Simulation summary

HSEsol gives Ba2CaRuFe2O9 (P-3m1) a net magnetization of 0.80 μ_B/atom.
PBEsol predicts that a (100) slab of Fe-Ir-Ni compound FeIr2Ni (No. 119) (7.3 Å film) has a net magnetization of 0.85 μ_B/atom.
SCAN+rVV10 gives CsEuS2 (R-3m) a net magnetization of 1.50 μ_B/atom.
r2SCAN+SOC predicts that Gd2ZrO5 (gadolinium zirconium oxide) (No. 63) has a net magnetization of 1.74 μ_B/atom.
PBEsol gives a (001) slab of TiTaO4 (titanium tantalum oxide) (No. 13) (5.0 Å film) a net magnetization of 0.07 μ_B/atom.
HSE06 predicts that a (110) slab of Sc-Hf-Ir-Co compound ScHfIrCo (No. 216) (4.5 Å film) has a net magnetization of 0.18 μ_B/atom.
PBEsol predicts that a (001) film of HfTi2VO8 (about 10 Å thick (on the ordered crystal's own axes), with S for the outermost O) has a net magnetization of 0.11 μ_B/atom.
BEEF-vdW gives a (11-20) slab of TiCo2P2 (titanium cobalt phosphide) (No. 164) (3.6 Å film) (remark: doubtful: the result may owe much to the strain of another method's geometry) a net magnetization of 0.54 μ_B/atom.
rev-vdW-DF2 gives the (110) surface of FeCo2Ga (Fm-3m) (8.0 Å film) a net magnetization of 1.19 μ_B/atom.
BEEF-vdW gives NiC2N2S2 (No. 12) a net magnetization of 0.29 μ_B/atom.
PBEsol predicts that the Fe-Ni-Ga compound FeNi5Ga2 (No. 139) has a net magnetization of 0.53 μ_B/atom.
r2SCAN predicts that the Fe-Pd-Ag compound Fe2Pd6Ag (No. 12) has a net magnetization of 0.91 μ_B/atom.
r2SCAN+rVV10 predicts that a (001) slab of Co-Pd compound CoPd2 (No. 139) (11.1 Å film) has a net magnetization of 0.91 μ_B/atom.
HSE03 gives a (100)-oriented film of YMn2GeSi (about 8 Å thick, with Fe for the outermost Mn) a net magnetization of 1.13 μ_B/atom.
PBEsol predicts that a (100) slab of CaCoPdGe2 (calcium cobalt palladium germanide) (No. 119) (8.1 Å film) has a net magnetization of 0.00 μ_B/atom.
BLYP gives a (010) slab of Rh-Ni-Cu compound RhNiCu2 (No. 12) (3.8 Å film) a net magnetization of 0.29 μ_B/atom.
PBEsol+SOC predicts that MoTlOCl4 (No. 5) has a net magnetization of 0.14 μ_B/atom.
r2SCAN gives a (100) slab of Fe-Pt-Ga compound FePt3Ga (No. 15) (8.7 Å film) a net magnetization of 0.77 μ_B/atom.
HSE06 predicts that CoPdNi2 (P3m1) (remark: doubtful: the cells may be in different spin or electronic states, so their differences needn't come from the stated change) has a net magnetization of 0.95 μ_B/atom.
PBEsol+SOC gives Mg2MnSe3 (magnesium manganese selenide) (No. 44) (remark: not the ground state) a net magnetization of 0.83 μ_B/atom.
HISS gives Ba2CuP2O8 (No. 12) (remark: not the ground state) a net magnetization of 0.08 μ_B/atom.
HSE06 predicts that Cr3Fe3GeAs2 (P-62m) has a net magnetization of 1.87 μ_B/atom.
PBEsol gives a (101) slab of Sm2BiO2 (samarium bismuth oxide) (No. 139) (11.3 Å film) a net magnetization of 2.07 μ_B/atom.
PBEsol predicts that NiMn (P2/m) (remark: doubtful) has a net magnetization of 0.53 μ_B/atom.
PBEsol gives a (100) slab of Co-Pt compound Co7Pt3 (No. 12) (12.8 Å film) a net magnetization of 1.37 μ_B/atom.
BEEF-vdW predicts that a (110)-oriented film of Ti-V-Sn compound Ti2VSn (about 12 Å thick (on the ordered crystal's own axes), with Si for the outermost Sn) (remark: doubtful: the cells may be in different spin or electronic states, so their differences needn't come from the stated change) has a net magnetization of 0.31 μ_B/atom.
HSEsol predicts that a (001) slab of CaCoF4 (calcium cobalt fluoride) (No. 88) (8.2 Å film) has a net magnetization of 0.50 μ_B/atom.
HSE06 gives BaMnPtO6 (P312) a net magnetization of 0.11 μ_B/atom.
HSE06 predicts that Cu2FeSnS4 (copper iron tin sulfide) (No. 111) has a net magnetization of 0.50 μ_B/atom.
LDA gives the (110) surface of Fe5Pt4Pd (P4/mmm) (7.6 Å film) a net magnetization of 1.72 μ_B/atom.
r2SCAN predicts that ZrFeSb (zirconium iron antimonide) (No. 186) has a net magnetization of 0.52 μ_B/atom.
vdW-DF-C09 gives a (0001)-oriented film of Ta-Mo compound Ta5Mo2 (about 13 Å thick ({111} on the underlying cubic axes), with V for the outermost Ta) a net magnetization of 0.24 μ_B/atom.